[a mean-field microkinetic model on optB88-vdW//rev-vdW-DF2 (worse than guessing on published processes)] thermal ALD of Mo on Mo(110) from Mo(PhEt)2, then chd, doses: 10 Pa for 2 s then 100 Pa for 10 s, with 5 s purges, PhEt: ethylbenzene, chd: 1,3-cyclohexadiene (remark: this model missed its lab check; the model has no sink for the precursor's carbon, so any that stays limits growth; no growth of Mo, with solid C favoured; that may be false, as this functional puts deposition too far uphill): net GPC (Mo, 200 °C) = 0.00 atoms/nm², net GPC (Mo, 300 °C) = 0.00 atoms/nm², net GPC (Mo, 400 °C) = 0.00 atoms/nm²